DFT results

Within HSE12s, Heusler ZrAu2In (Fm-3m) is found to have a near-Fermi-level density of states (DOS, window half-width ≈ 0.4 eV) of 0.278 states/eV per atom.